{"formula": "Ti2NbCN2", "sg": "Amm2", "xc": "DFT-r2SCAN", "calculated energy gap [eV]": 0.0}